Calculated properties

Task: estimate the PBEsol ΔSCF on r2SCAN+rVV10 geometries result for a surface Al atom (bonded to 3 O, and to Cl of the adsorbate; 0.4 Å above the adsorbate-free surface's top heavy atom; one of 3 alike) beside intact adsorbed ZrCl4 on bare (0001) surface of α-Al2O3 (coverage = 0.73/nm2) (remark: its lab check passed, but had no case like this).
Answer: Al 2p3/2 relative binding energy (substrate line set to zero) 0.45 eV